The (110) surface of MgO (Fm-3m) (17.9 Å film) was studied in DFT (PBEsol), where its mean distance to the nearest neighbour equals 2.070 Å, its distance between the film's outermost nuclei equals 16.29 Å and its shortest distance between two atoms equals 2.006 Å. hexagonal InSn (10-10) (#194) (15.9 Å thick film) was studied in DFT (PBEsol) (remark: doubtful: it includes the strain energy of another functional's geometry), where its surface energy equals 0.51 J/m².